Measurements on FeLaO3 (Pnma) find an ordered moment of 4.6 μB (for Fe).
Q: What does HSE06 give for FeLaO₃ (R3̄c, rhombohedral) (parallel spins)?
A: The largest single-site spin moment (m_max) is 3.986 Bohr magnetons.

Q: What does HSE06 give for PuMg2 (Fd-3m)?
A: The near-Fermi-level density of states (DOS, window half-width ≈ 0.2 eV) is 0.988 states/eV per atom, the spin polarization near the Fermi level is 31.48 % and the largest single-site spin moment (m_max) is 5.669 Bohr magnetons.